First-principles data

Compound & Symmetry & System & Theory & Phonon-limited basal-plane resistivity at 300 K [uOhm cm] & Phonon contribution to the c-axis resistivity at 300 K [uOhm cm] & Total EPC strength λ & Electron mean free path λ (300 K) [nm] \\
\hline
trigonal Nb4CN & No. 164 & - & r²SCAN & 25.06 & 19.50 & 0.522 & 5.705 \\
tetragonal WTaMoRu & No. 99 & at the lattice parameters of TiTaMoRu & GGA-PBEsol & 45.18 & 56.50 & 0.977 & 3.730 \\